Computed values

r²SCAN+rVV10 run on sulfur-vacancy–hydrogen complex near the interface of amorphous-Al₂O₃-capped monolayer MoS₂, 1.5 Å from interface 1, on the MoS₂ monolayer side (remark: one site in one model; a broken-symmetry spin state; not checked against measurements) finished: binding energy (positive if bound) relative to interstitial H 1.0 Å into the amorphous Al2O3 (Fermi level at the CBM of monolayer MoS2) = 0.44 eV